First-principles data

[PBE] PdNiSi2 [Pmn2_1], (100)-oriented surface, 8.5 Å thick film: work function = 4.70 eV
[PBE] AlV [P-6m2], (11-20)-oriented surface, 4.1 Å thick film: work function = 4.05 eV
[PBE+SOC] TaC, (001)-oriented film, about 11 Å thick, with niobium in place of the outermost tantalum: work function = 3.61 eV
[PBE] TiTaC, (11-20)-oriented film, about 9 Å thick, with niobium in place of the outermost tantalum: work function = 3.29 eV